{"formula": "Pnma SrH2(001) grown on P63mc GaN(0001)A", "xc": "r²SCAN+rVV10", "ideal work of separation (W_sep) [J m-2]": 1.51, "minimum interfacial distance [Å]": 1.03, "interface dipole [eV]": -1.89}
{"formula": "P4/mbm Nb3Si2(100) grown on Fm-3m Cu(111)", "xc": "r²SCAN+rVV10", "ideal work of separation (W_sep) [J m-2]": 3.37, "minimum interfacial distance [Å]": 2.26, "contact potential difference (CPD) [eV]": -0.600}
{"formula": "chalcopyrite CdSnP2", "sg": "I-42d", "case": "carriers: holes", "xc": "hybrid DFT (HSE06)", "hole mass mh along the lowest-mass direction with the HSE06 hybrid functional [m0]": 0.34, "maximum effective mass of holes over all directions with the HSE06 hybrid functional [m0]": 0.52, "assured valence-band density of states effective mass at the HSE06 level [m0]": 0.44, "valence band complexity factor Nv*K* from HSE06": 1.0, "assured hole complexity factor calculated with the HSE06 hybrid functional": 1.0, "smallest HSE06 direct gap between the top two valence bands near the band edge [eV]": 0.06}
{"formula": "I41/amd Sn(101) on Fm-3m LaH2(111)", "xc": "r²SCAN+rVV10", "ideal work of separation (W_sep) [J m-2]": 1.48, "minimum interfacial distance [Å]": 3.20, "contact potential difference (CPD) [eV]": 1.57}
{"formula": "Pnnm In4Se3(010) grown on R-3 Ba2BiSbO6(10-14)", "xc": "r²SCAN+rVV10", "ideal work of separation (W_sep) [J m-2]": 0.367, "minimum interfacial distance [Å]": 2.19, "interface dipole [eV]": 0.206}
{"formula": "Fe5Ni6Ge", "sg": "No. 71", "xc": "DFT (r2SCAN)", "minimal coincident interface area (MCIA) with Ge(001) at 2% tolerance [Å²]": 129, "misfit strain for the best simple lattice match to Ge(001) [%]": 11.6}
{"formula": "Cmcm BaPdS2(110) grown on P63/mmc BN(0001), fit 2", "xc": "r²SCAN+rVV10", "ideal work of separation (W_sep) [J m-2]": 0.314, "minimum interfacial distance [Å]": 3.17, "interface dipole [eV]": 0.240}
{"formula": "Cmcm DyCl3(021)/P63/mmc WSe2(0001) heterointerface", "xc": "r²SCAN+rVV10 with HSE06 band edges", "remark": "4f levels left out", "valence band offset (DyCl3 relative to WSe2) [eV]": -3.41, "conduction band offset (DyCl3 relative to WSe2) [eV]": -0.0416}
{"formula": "Pm-3m TiRu(110) on top of Fddd Sc2Te3(001)", "xc": "r²SCAN+rVV10 with HSE06 band edges", "remark": "this method failed a lab check: a barrier's change between two metals on one substrate", "n-type barrier height [eV]": 0.117, "p-type barrier height [eV]": 0.212}
{"formula": "P-3m1 HfS2(0001) grown on P-3m1 Ge2As2Te5(0001)", "xc": "r²SCAN+rVV10", "ideal work of separation (W_sep) [J m-2]": 0.272, "minimum interfacial distance [Å]": 3.57, "interface dipole [eV]": 0.711}
{"formula": "In0.5Ga0.5P/Al0.4375Ga0.5625As on GaAs(001)", "xc": "HSE06 + SOC", "conduction band offset (Al0.4375Ga0.5625As relative to In0.5Ga0.5P) [eV]": 0.205, "valence band offset (In0.5Ga0.5P relative to Al0.4375Ga0.5625As) [eV]": -0.230, "calculated band gap of In0.5Ga0.5P [eV]": 1.94, "calculated band gap of Al0.4375Ga0.5625As [eV]": 1.92}
{"formula": "P4/mmm MnPt(001) grown on Pnnm CrB4(101)", "xc": "r²SCAN+rVV10", "ideal work of separation (W_sep) [J m-2]": 3.55, "minimum interfacial distance [Å]": 2.17, "contact potential difference (CPD) [eV]": -0.620}
{"formula": "C2/m Zn2V2O7(110)/I4/mmm Li2CN2(213) heterointerface, fit 3", "xc": "r²SCAN+rVV10 with HSE06 band edges", "valence band offset (Zn2V2O7 relative to Li2CN2) [eV]": -2.13, "conduction band offset (Zn2V2O7 relative to Li2CN2) [eV]": -3.60}
{"formula": "a-ZrO2–IrPd interface", "xc": "r²SCAN with HSE06 band edges", "remark": "a learned potential made the glass; doubtful", "p-type barrier height [eV]": 3.17}
{"formula": "Fm-3m TiN(100) on I41/amd Mg2NF(001), fit 2", "xc": "r²SCAN+rVV10", "remark": "this method failed a lab check: work of separation", "ideal work of separation (W_sep) [J m-2]": 0.669}
{"formula": "Fm-3m YB12(110) on top of Pnma YF3(010)", "xc": "r²SCAN+rVV10 with HSE06 band edges", "remark": "this method failed a lab check: a barrier's change between two metals on one substrate", "n-type barrier height [eV]": 3.14, "p-type barrier height [eV]": 7.18}
{"formula": "Pm-3m SrTl(110) on Cmc21 Zn2PN3(100), fit 2", "xc": "r²SCAN+rVV10", "remark": "this method failed a lab check: work of separation", "ideal work of separation (W_sep) [J m-2]": 1.34}
{"formula": "P4mm PbTiO3(100)/P-43m Cu3NbSe4(100) heterointerface", "xc": "r²SCAN+rVV10 with HSE06 band edges", "valence band offset (PbTiO3 relative to Cu3NbSe4) [eV]": -0.289, "conduction band offset (PbTiO3 relative to Cu3NbSe4) [eV]": 0.420}
{"formula": "P3m1 CuScS2(11-20) grown on Pm-3m BaSnO3(110)", "xc": "r²SCAN+rVV10", "ideal work of separation (W_sep) [J m-2]": 1.45, "minimum interfacial distance [Å]": 1.99, "interface dipole [eV]": 0.500}
{"formula": "P4/mbm YB4(001) grown on R-3m AgScO2(01-12)", "xc": "r²SCAN+rVV10", "minimum interfacial distance [Å]": 2.20, "interface dipole [eV]": -0.587}
{"formula": "Fm-3m Au(110) grown on R-3m Ge4As2Te7(0001)", "xc": "r²SCAN+rVV10", "remark": "this method failed a lab check: work of separation", "ideal work of separation (W_sep) [J m-2]": 1.06}
{"formula": "Fm-3m DyH2(111) on P42/nmc HfO2(101)", "xc": "r²SCAN+rVV10 with HSE06 band edges", "remark": "this method failed a lab check: a barrier's change between two metals on one substrate; 4f levels left out", "n-type barrier height [eV]": 1.51, "p-type barrier height [eV]": 4.80}
{"formula": "P63/mmc La(0001) grown on Pnma CaH2(011)", "xc": "r²SCAN+rVV10", "minimum interfacial distance [Å]": 2.34, "interface dipole [eV]": 0.836}
{"formula": "C2/m TaSb2(001) grown on F-43m GaN(110)", "xc": "r²SCAN+rVV10", "minimum interfacial distance [Å]": 1.99, "interface dipole [eV]": -0.455}